Calculated properties

ωB97X-D3(BJ) run on gaseous Ta(allyl)Cl4⁻, doublet, anion of: (allyl)tetrachlorotantalum finished: smallest Cl-Ta-allyl angle = 92 degrees, largest Cl-Ta-allyl angle = 119 degrees
ωB97M-V//ωB97X-D3(BJ) run on gas-phase dissociation SnMe3(OH) → SnMe2(OH) + CH3 (remark: not checked against measurements) finished: bond dissociation energy (BDE) at 0 K = 2.93 eV
PBE0-D3(BJ)//ωB97X-D3(BJ) run on gas-phase protolysis Si(CH3)3(N(CH3)2) + N2H4 → Si(CH3)3(NHNH2) + HN(CH3)2 (remark: the same calculation in ωB97M-V missed its lab check on activation energies) finished: singlet TS enthalpy relative to isolated reactants (T = 298 K) = 115.5 kJ/mol
rev-vdW-DF2 run on (100) face of bare copper, ordered monolayer of the phosphonic acid C8H19O3P (R-PO(OH)2 → RPO3* + H2, R = octyl), 3.94 molecules per nm², 1 per cell (remark: this kind of calculation missed its lab check; such changes were mostly too negative) finished: coating-induced work function change = -0.10 eV
harmonic transition-state theory on RPBE//rev-vdW-DF2 run on BH2F(a) → BH2(a) + F(a) on the Rh(111) facet (remark: the path may rise further; only an estimate, as no saddle converged) finished: log₁₀ of the forward rate constant k_f (s⁻¹) at 200 °C = 12.0, log₁₀ of the forward rate constant k_f (s⁻¹) at 300 °C = 11.7, log₁₀ of the forward rate constant k_f (s⁻¹) at 400 °C = 11.5, log10 of the reverse rate coefficient in s⁻¹ per surface site at 300 °C, for unit coverages of the reacting species = 13.1, log10 of the reactive sticking probability at 300 °C = -2.2
transition-state theory on optB88-vdW//r2SCAN+rVV10 run on amorphous Al2O3 with 7.2 OH per nm², H2 adsorbed on a full inhibitor layer of ethanol (bound by EtOH + OH* → C2H5O* + H2O; 5.4 per nm²), 1.11 nm² cell, gas at 10 Pa (remark: r2SCAN+rVV10 missed its lab check on layers' densities and losses; one patch of a glass that a learned potential made; the reference surface relaxed to a lower form; the slab has a lower form) finished: log10 θ_mol,eq (fractional, non-reactive) at 250 °C = -8.8
r2SCAN-D4//ωB97X-D3(BJ) (ωB97X-V for some structures) run on gas-phase reaction MoOF4 + C6H5OH → Mo(OC6H5)(OH)F4, second reactant: a molecular model of a phenolic hydroxyl; surface modeled: an oxidised carbon mask, or a resist (remark: not checked against measurements) finished: singlet TS enthalpy relative to isolated reactants (T = 298 K) = 66.7 kJ/mol
spin-polarized r2SCAN+rVV10 on geometries relaxed without spin run on wurtzite Ga0.67Sc0.33N(0001) capacitor with Ti(0001) electrodes under short-circuit boundary conditions, 8 cation planes thick, ordered alloy with zigzag chains of the rarer cation, hcp Ti strained to fit the film, single domain (remark: the same calculation in r2SCAN+rVV10 missed its lab check; an electrode reconstructed; an interface reacted; includes any change in the interface's bonding) finished: electron barrier with polarization pointing away from the electrode minus that with it pointing toward the electrode = -0.60 eV
ωB97M-V/SMD//B3LYP-D4 with no outer waters and a literature proton hydration energy run on the aqueous equilibrium [Co(C3H4N2)(H2O)5]²⁺ ⇌ [Co(C3H4N2)(OH)(H2O)4]⁺ + H⁺, ligand, in any protonation state: pyrazole (remark: this method missed its lab check; the method's mean absolute error on like measurements is 4.1 log units) finished: pKa (25 °C) = 8.3, Δ_rG⦵(25 °C) = 47.6 kJ/mol
HSE run on undercoordinated Si site (one dangling bond, back bonds to Ge, O and Si) with additional hydrogen near the interface of HfO2/SiO2 on (001)-oriented Si0.5Ge0.5 pseudomorphically strained to Si, 0.6 Å into the Si0.5Ge0.5 from interface 1, the upper (001) face of Si0.5Ge0.5 against SiO2 (remark: one site in one model; shallow levels aren't counted; a lower structure may be missing) finished: sole stable charge state within the Si0.5Ge0.5 band gap = 0.00 e
rev-vdW-DF2 run on TS geometry for migration of atomic hydrogen into the Al3Ta(110) surface terminated by Al, the most weakly bound atom of an adsorbed layer of 10.0 H atoms/nm² (7 per cell), with the others left on the surface, between its most stable site up to 2.15 Å deep and that 2.15 to 5 Å deep finished: height of the hydrogen atom over the uppermost atoms of the pristine surface = -3.89 Å, minimum H–Al interatomic distance = 1.65 Å, shortest distance from this hydrogen atom to another hydrogen atom of the layer = 4.82 Å, q_Bader(H) = -0.91 e
transition-state theory on r2SCAN+rVV10 run on non-crystalline HfO2 with 6.7 surface OH groups per square nanometer, reaction O-H* + GaMe3 → O-GaMe2* + CH4 (GaMe3 = trimethylgallium), 1.19 nm² cell, gas at 10 Pa (remark: this method missed its lab check on sticking probabilities; one patch of a glass that a learned potential made) finished: Arrhenius activation energy of the surface reaction starting from the adsorbed state at 250 °C = 0.42 eV, log10 of the frequency factor for reaction of the adsorbed molecule in s⁻¹ at 250 °C = 12.1, log10 of the rate constant from the adsorbed state in s⁻¹ at 250 °C = 8.1, base-10 logarithm of the reverse rate coefficient in s⁻¹ at 250 °C = -5.1, decadic logarithm of the reaction probability per incident molecule at 250 °C = -0.2
ωB97X-D3(BJ) run on vapor-phase conversion of ZrF4 and CH3 into ZrF3 and CH3F by an abstraction mechanism finished: length of the reacting Zr–F bond in the first reactant = 1.90 Å, Mayer bond order of the reacting Zr-F bond in the first reactant = 0.92, Hirshfeld atomic charge on zirconium in reactant 1 = 1.06 e
PBE0-D3(BJ) on r2SCAN+rVV10 geometries run on amorphous SiO2 of low density, one NH3 molecule, at one cell's lowest site, centred 2.39 Å from the nearest atom of the undisturbed glass, closest contact N to Si 1.98 Å (remark: not checked against measurements; the glass is a bond-switching model) finished: dissolution energy (referenced to the free gas, negative if favorable) = -0.82 eV
rev-vdW-DF2 run on C2H2* → 2 CH* on O-precovered Ru(0001) (3.9 O/nm²), 1.02 nm² cell (remark: this method missed its lab check on clean surfaces' barriers; any barrier to entering the layer is left out) finished: transition-state energy referenced to the vapor-phase reactant = -1.81 eV
r²SCAN run on amorphous In-Zn oxide (In:Zn = 1:5), O atom (bonded to 1 In and 3 Zn; 4.00 Å from the defect) at an O vacancy (charge +2; the missing O was bonded to 2 In and 2 Zn; nearest metals In at 1.8 Å, Zn at 2.2 Å, Zn at 2.5 Å, In at 2.9 Å and Zn at 3.2 Å) (remark: not checked against measurements; a learned potential made the glass; without the cell's charged background, about 0.2 eV higher per unit of positive charge; with the core hole its sign may differ) finished: initial-state O 1s core-level shift (CLS) from the mean O binding energy in the defect-free film = -0.30 eV, O 1s BE shift (initial state only, same atom, defective minus pristine) = -0.14 eV
PBE0-D3(BJ)//ωB97X-D3(BJ) run on the gas-phase dissociative ionization e⁻ + HfI(NMe2)3 → Hf(NMe2)3⁺ + I + 2 e⁻ (remark: not checked against measurements) finished: thermodynamic threshold energy at 0 K = 9.50 eV
LAK on r2SCAN geometries run on non-crystalline Ga-Zn oxide of metal composition Ga:Zn = 1:2, Zn atom (bonded to 4 O; 3.86 Å from the defect) at an O vacancy holding one H (charge -1; as H on metal; the missing O was bonded to 2 Ga and 1 Zn; nearest metals Ga at 1.6 Å, Ga at 1.7 Å, Zn at 2.1 Å, Zn at 2.6 Å and Zn at 3.5 Å) (remark: such values missed their lab check; a learned potential made the glass; metals trap two of the electrons, and in HSE06 such forms are almost never as stable as charge +1) finished: electric quadrupole interaction constant C_Q(⁶⁷Zn) = 14.0 MHz
PBE0-D3(BJ)//ωB97X-D3(BJ) run on gaseous Fe(CO)4(OH2)⁺, doublet, cation of: aquatetracarbonyliron finished: quartet–doublet electronic energy gap (E_Q − E_D) = 0.60 eV
r2SCAN with a full core hole run on amorphous multicomponent oxide with In, Ga and Zn cations in a mole ratio of 1:1:4, O atom (neighbours Ga at 1.81 Å (which has 4 O), Zn at 1.86 Å (4 O), Zn at 2.03 Å (5 O)), defect-free, quenched sample 1, 1 eV broadening, energy scale calibrated to ZnO's measured peak (remark: not checked against measurements; a learned potential made the glass) finished: peak absorption cross section at the oxygen K edge (1st peak out of 4) = 1.18 Mb, O K-edge XAS peak cross-section (peak 2 of 4) = 0.72 Mb, O K-edge XANES peak cross-section (peak 3 of 4) = 0.41 Mb, O K-edge XAS intensity at the top of peak 4 of 4 (as a cross section) = 0.45 Mb
HSE06 on r2SCAN+rVV10 geometries run on an antiparallel bilayer of HfSe2 in AbC AcB stacking, under a vertical pressure of 4 GPa, sites lettered from the bottom, anions in capitals (remark: not checked against measurements) finished: V_top − V_bottom (mean electrostatic potential at each layer's atoms) = 57.4 mV
GGA-PBEsol run on B1-phase AlN with Sc occupying 50% of cation sites, stress-free, one quasi-random Al24Sc24N48 cell finished: unit-cell parameter a = 4.283 Å
HSE06 (partly with r2SCAN force constants) + T-matrix and Boltzmann transport run on wurtzite AlN (P63mc), C on Al's site, charge -1, C relaxed off the site, no free-carrier scattering, averaged over directions (remark: the same calculation in r2SCAN missed its lab check on dopants that give free carriers; the defect's scattering is probably a little low) finished: 300 K lattice thermal conductivity at a defect density of 1E17 cm-3 = 340 W m-1 K-1, κ_L at 300 K with 1 × 10¹⁸ defects/cm³ = 335 W m-1 K-1, k_L (300 K, defect conc. 1e19 cm⁻³) = 298 W m-1 K-1, k_ph (300 K, defect conc. 1e20 cm⁻³) = 177 W m-1 K-1, k_L (300 K, defect conc. 1e21 cm⁻³) = 67.3 W m-1 K-1
DD-PBE0 run on O interstitial in amorphous In-Ga-Zn-O (In:Ga:Zn = 1:2:1), at a site where it rests at charge 0 as a peroxide ion, with O bonded to Ga at 1.97 Å, Zn at 2.06 Å, and O bonded to In at 2.15 Å, In at 2.16 Å (remark: a learned potential made the glass; not checked against measurements, and a related check on crystals missed; a single hole may be bound too weakly; one site in one model) finished: effective correlation energy U = -1.45 eV